DFT results

- HfZrSi2O8 [I-4m2], neutral Si vacancy (site 2 of 2), 36-atom cell, from the pure elements: DFT-PBEsol (remark: doubtful: it includes the strain energy of another functional's geometry) energy of formation 15.29 eV
- NbWS4 [Pmma, No. 51], neutral W antisite on the Nb site, pure-element reservoirs, 24-atom supercell: PET-MAD-S 1.6 (machine-learned potential) (remark: doubtful: it includes the strain energy of another functional's geometry) energy of formation 0.73 eV
- WMoS2Se2 [P3m1, No. 156], neutral Se antisite on the Mo site, 24-atom supercell at -1.5% equibiaxial strain parallel to (0001), pure elements as reservoirs: rVV10 energy of formation 5.92 eV
- NaBS2 [P21/c], neutral Na vacancy, 32-atom cell, from the pure elements: DFT-PBEsol energy of formation 3.24 eV
- Na2Sr2CS [P-6, No. 174], neutral native C interstitial, pure-element reservoirs, 36-atom supercell: PET-OMat-S+D3(BJ) (machine-learned potential) energy of formation -0.63 eV
- Cu4NH [P-42m, No. 111], neutral Li interstitial, 24-atom supercell at +1.2% equibiaxial strain parallel to (001), pure elements as reservoirs: DFT-PBEsol energy of formation -0.60 eV
- Pu2C3-type La2C3, neutral La monovacancy, 40-atom supercell, La-rich conditions: PBE+D4 (remark: doubtful: it includes the strain energy of another functional's geometry) energy of formation 2.47 eV
- AgAl [P-6m2, No. 187], neutral Al monovacancy, 36-atom supercell, Al-rich conditions: DFT-PBE (remark: doubtful: it includes the strain energy of another functional's geometry) energy of formation -0.24 eV
- Si4GeC3 [P-43m, No. 215], neutral Si monovacancy, pure-element reservoirs, 32-atom supercell: DFT-PBEsol (remark: doubtful) energy of formation 1.39 eV
- AgCu3O2 [R-3m, No. 166], neutral Ag monovacancy, pure-element reservoirs, 24-atom supercell: MACE-MPA-0 (machine-learned potential) energy of formation -0.12 eV
- 2H-Ag, neutral O interstitial, pure-element reservoirs, 36-atom supercell: DFT-PBE (remark: doubtful: it includes the strain energy of another functional's geometry) energy of formation 0.61 eV
- TiP-type HfP [P63/mmc, No. 194], neutral P antisite on the Hf site, 32-atom supercell, Hf-rich conditions: DFT-PBEsol energy of formation 6.48 eV
- Hg4SeTe3 [R3m, No. 160], neutral Te monovacancy (site 3 of 3), pure-element reservoirs, 32-atom supercell: SevenNet-0 (machine-learned potential) energy of formation 0.83 eV
- HfZrSSe3 [P3m1, No. 156], neutral native Hf interstitial, 24-atom supercell at +0.75% equibiaxial strain parallel to (0001), pure elements as reservoirs: PBE+D3(BJ) energy of formation -1.70 eV
- CoNiCu [P3m1, No. 156], neutral Co antisite on the Cu site, pure-element reservoirs, 27-atom supercell: PET-OMat-S (machine-learned potential) energy of formation 0.16 eV
- Mg2SnS3 [Immm], neutral S vacancy (site 1 of 2), 30-atom cell, from the pure elements: revTPSS (remark: doubtful: it includes the strain energy of another functional's geometry) energy of formation 3.00 eV
- MgZn2O3 [R3, No. 146], neutral O monovacancy (site 1 of 4), pure-element reservoirs, 24-atom supercell: DFT-PBEsol energy of formation 4.33 eV
- Na5Cl4Br [R-3m, No. 166], neutral H interstitial, pure-element reservoirs, 30-atom supercell: DFT-PBEsol energy of formation 2.34 eV
- InAlPSb [R3m, No. 160], neutral Al monovacancy, pure-element reservoirs, 28-atom supercell: MACE-MPA-0+D3(BJ) (machine-learned potential) energy of formation 1.71 eV
- CoAl2 [P-3m1, No. 164], neutral Co monovacancy, 27-atom supercell, Al-rich conditions: DFT-PBEsol energy of formation 1.05 eV
- Nb2CrB2 [P4/mbm, No. 127], neutral Nb monovacancy, pure-element reservoirs, 30-atom supercell: DFT-r2SCAN (remark: doubtful: it includes the strain energy of another functional's geometry) energy of formation 5.95 eV
- InGa2Al3N6 [P3m1, No. 156], neutral In antisite on the Al site (site 1 of 3), pure-element reservoirs, 36-atom supercell: MACE-MPA-0 (machine-learned potential) energy of formation 3.07 eV
- KLaC4 [C2, No. 5], neutral C monovacancy (5-fold site), pure-element reservoirs, 24-atom supercell: DFT-PBE (remark: doubtful: it includes the strain energy of another functional's geometry) energy of formation 2.42 eV
- SnGeSi [P3m1, No. 156], neutral Si monovacancy (next to 3 Ge and 1 Sn), pure-element reservoirs, 24-atom supercell: DFT-PBE energy of formation 1.58 eV
- WMoTe4 [P-6m2, No. 187], neutral Mo antisite on the Te site (next to 3 W), pure-element reservoirs, 24-atom supercell: DFT-PBEsol (remark: doubtful: it includes the strain energy of another functional's geometry) energy of formation 4.23 eV
- In3PAs2 [P3m1], neutral P-on-As antisite (site 1 of 2), 24-atom cell, from the pure elements: PBE+D3(BJ) (remark: doubtful: it includes the strain energy of another functional's geometry) energy of formation 0.05 eV
- Li2LuIn [Fm-3m], neutral Lu vacancy, 32-atom cell, from the pure elements: revPBE (remark: doubtful: it includes the strain energy of another functional's geometry) energy of formation 0.13 eV
- Bi5SbTe6 [P3m1, No. 156], neutral Te monovacancy (site 2 of 6), pure-element reservoirs, 36-atom supercell: r²SCAN+D3(BJ) (remark: doubtful: it includes the strain energy of another functional's geometry) energy of formation 1.62 eV
- Al3P2As [P3m1], neutral P vacancy (site 1 of 2), 24-atom cell, from the pure elements: DFT-r2SCAN energy of formation 4.51 eV
- Ag3Zn [Pm-3m, No. 221], neutral Zn antisite on the Ag site, 32-atom supercell, Ag-rich conditions: MACE-MPA-0 (machine-learned potential) energy of formation 0.08 eV
- Y2TaNbO8 [C2, No. 5], neutral Y monovacancy (site 2 of 2), pure-element reservoirs, 24-atom supercell: DFT-PBEsol (remark: doubtful: the run may have ended in a false, metastable or unconverged electronic or spin state) energy of formation 15.13 eV
- W4Mo3 [I4/mmm, No. 139], neutral W monovacancy (next to 4 Mo and 4 W), 35-atom supercell, W-rich conditions: DFT-r2SCAN (remark: doubtful) energy of formation 3.46 eV